Computed values

r²SCAN+rVV10 predicts that an Au substitutional on Nb (Au_Nb) in palmierite-type Ba3Nb2O8 (1 of 4 replaced) has a net spin moment of the cell of 2 μB and a largest spin moment on one atom of 0.551 μB.
r²SCAN+D3(BJ)-ATM gives a Bi substitutional on S (Bi_S) (site 1 of 4) in triclinic RbSbS2 [P-1] (1 of 16 replaced) a net spin moment of the cell of 1 μB and a largest spin moment on one atom of 0.448 μB.